Calculated properties

We ran r2SCAN meta-GGA on interstitial N at the Σ7 (321)[-111] symmetric tilt grain boundary in CsCl-type NiAl (one segregated atom for every 0.92 nm² of boundary) (remark: not checked against measurements) and found that its E$_{seg}$ at the most stable site, relative to a bulk NiAl interstitial site (negative = bound) is -1.15 eV.